HSE run on HfO2 (space group Pca21), La on Hf's site next to Ta on Hf's site, charge +1, spin 1/2, about C1 symmetry, nucleus: Hf with 7 O at 2.00 to 2.32 Å, 2.08 Å from the atom with the most spin (remark: a lower, rearranged state exists; the electron may be partly the host's own; the isotropic part lacks core polarization) finished: ¹⁷⁷Hf HFC principal value A_ii (lowest in magnitude) = -22.8 MHz, intermediate-magnitude principal value of the ¹⁷⁷Hf hyperfine tensor = -24.1 MHz, ¹⁷⁷Hf HFC principal value A_ii (greatest in magnitude) = -26.6 MHz
HSE run on zircon-type HfSiO4, F-vacancy pair (FO–VHf), charge 0, spin 1/2, about C1 symmetry, nucleus: Hf with 8 O at 2.11 to 2.27 Å, 4.59 Å from the atom with the most spin (remark: this charge is never the stable one; the isotropic part lacks core polarization) finished: ¹⁷⁷Hf HFC principal value A_ii (lowest in magnitude) = -1.28 MHz, intermediate-magnitude principal value of the ¹⁷⁷Hf hyperfine tensor = -1.34 MHz, ¹⁷⁷Hf HFC principal value A_ii (greatest in magnitude) = -1.47 MHz
HSE run on alpha-Al2O3, Ga-Hf pair (GaAl–HfAl), charge 0, spin 1/2, about C3 symmetry, nucleus: Hf with 6 O at 2.04 to 2.09 Å, part of the defect, 2.67 Å from the atom with the most spin (remark: hardly checked against measurements for such a metal; this charge is never the stable one; the orbital term is left out, and may be large; the isotropic part lacks core polarization) finished: ¹⁷⁷Hf HFC principal value A_ii (lowest in magnitude) = 31.1 MHz, intermediate-magnitude principal value of the ¹⁷⁷Hf hyperfine tensor = 31.1 MHz, ¹⁷⁷Hf HFC principal value A_ii (greatest in magnitude) = 48.7 MHz
HSE run on beta-Ga2O3 (space group C2/m), Hf on Ga's site next to a vacancy of Ga, charge -1, spin 1/2, on the Ga site with 4 O at a mean 1.84 Å and the Ga site with 4 O at a mean 1.84 Å, about Cs symmetry, nucleus: Hf with 6 O at 2.04 to 2.08 Å, part of the defect, 3.74 Å from the atom with the most spin (remark: this charge is never the stable one; the isotropic part lacks core polarization) finished: ¹⁷⁷Hf HFC principal value A_ii (lowest in magnitude) = -0.28 MHz, intermediate-magnitude principal value of the ¹⁷⁷Hf hyperfine tensor = -0.45 MHz, ¹⁷⁷Hf HFC principal value A_ii (greatest in magnitude) = -0.47 MHz
HSE run on HfZrO4 (space group Pc, no. 7), Sc-Ta pair (ScHf–TaHf), polar orthorhombic phase, Hf and Zr in alternate (001) planes, charge -1, spin 1/2, about C1 symmetry, nucleus: Hf with 7 O at 2.04 to 2.27 Å, 3.79 Å from the atom with the most spin (remark: hardly checked against measurements for such a metal; the isotropic part lacks core polarization) finished: ¹⁷⁷Hf HFC principal value A_ii (lowest in magnitude) = 1.76 MHz, intermediate-magnitude principal value of the ¹⁷⁷Hf hyperfine tensor = 1.95 MHz, ¹⁷⁷Hf HFC principal value A_ii (greatest in magnitude) = 2.88 MHz
HSE run on wurtzite AlN (space group P63mc, no. 186), Ga-Hf pair (GaAl–HfAl), charge 0, spin 1/2, about C1 symmetry, nucleus: Hf with 5 N at 2.02 to 2.94 Å, part of the defect and with the most spin (remark: hardly checked against measurements for such a metal; the orbital term is left out, and may be large; the isotropic part lacks core polarization) finished: ¹⁷⁷Hf HFC principal value A_ii (lowest in magnitude) = 101 MHz, intermediate-magnitude principal value of the ¹⁷⁷Hf hyperfine tensor = 103 MHz, ¹⁷⁷Hf HFC principal value A_ii (greatest in magnitude) = 178 MHz
HSE run on hexagonal La2O3, Hf-Hf pair (HfLa–HfLa), charge -1, spin 1/2, about C1 symmetry, nucleus: Hf with 6 O at 2.10 to 2.17 Å, part of the defect, 3.79 Å from the atom with the most spin (remark: this charge is never the stable one; the cell is far too small for this state; the isotropic part lacks core polarization) finished: ¹⁷⁷Hf HFC principal value A_ii (lowest in magnitude) = 14.4 MHz, intermediate-magnitude principal value of the ¹⁷⁷Hf hyperfine tensor = 14.5 MHz, ¹⁷⁷Hf HFC principal value A_ii (greatest in magnitude) = 15.3 MHz